Calculated properties

P-for-Ir substitution at the CSL interface of IrAl(110) and WC-type TaN(0001) (Ta-terminated), one impurity atom per 1.14 nm², near-coincidence match of 9:16 surface cells, in-plane rotation 5.9°, misfit accommodated by straining TaN -0.4% and -4.2%; r²SCAN (remark: not checked against measurements; an idealized interface, with no sites tried inside the TaN; the host has moments that may be an artifact; the conductor would break within itself first); ΔE_FS of a substitutional solute, bulk IrAl site to IrAl fracture surface (negative if bound): -2.63 eV